Calculations on CH3CCH2 adsorbed on the Al/Cu-terminated (101) surface of θ-CuAl2 with r2SCAN+rVV10//rev-vdW-DF2 (remark: the same calculation in rev-vdW-DF2 missed its lab check) yield an energy of formation from CH4(g) and H2(g) of 2.70 eV.
Calculations on incoming H atom adsorbed on Ir(211) with 9.1 H per nm² already on the surface (surface cell area 1.09 nm²) with r2SCAN+rVV10//rev-vdW-DF2 (remark: the same calculation in rev-vdW-DF2 missed its lab check on clean surfaces) yield an E_form (ref. H2(g)) of -0.59 eV and a change in adsorbate binding energy from the clean surface (positive = weakened, negative = strengthened) of 0.33 eV.
With DD-PBE0, we obtain for Cl_i defect in amorphous Ga-Zn oxide, cation ratio Ga:Zn = 2:1 (where at charge -1 it settles as chloride, Cl forming a 2.25 Å bond to Zn and a 2.55 Å bond to Ga, Fermi level at the bottom of the conduction band, ½Cl2 as the reference state) (remark: a learned potential made the glass; not checked against measurements; one site in one model; includes a lasting rearrangement of the glass) a defect formation energy E^f[X^q] for q = -1 of -1.85 eV.
With r²SCAN, we obtain for Zn interstitial near the interface of noncrystalline SiO2 on noncrystalline InGaZnO4 (model 2) (3.9 Å into the amorphous SiO2 from interface 2, bonded to 3 O at charge +2, unbonded at charge 0, Fermi level at the VBM of amorphous InGaZnO4, against hcp Zn) (remark: one site in one model; not converged with the cell's size; its depth differs with its charge; not checked against measurements) an E^f (q = +2) of -4.04 eV.